First-principles data

With ωB97M-V/SMD//B3LYP-D4 with no outer waters, we obtain for aqueous [In(C3H7NO2)(OH)(H2O)4]²⁺ (octahedral, singlet, ligand bound by 1 carboxyl O, protonated at amine N; ligand, in any protonation state: L-alaninate) an intrinsic atomic orbital (IAO) charge of the In atom of 1.64 e, an intrinsic atomic orbital charge on the L-alaninate ligand of 0.37 e, an IAO group charge averaged over the water ligands of 0.15 e, an intrinsic atomic orbital (IAO) charge of the hydroxo ligand of -0.61 e and an intrinsic atomic orbital (IAO) charge of the most positive hydrogen of 0.440 e.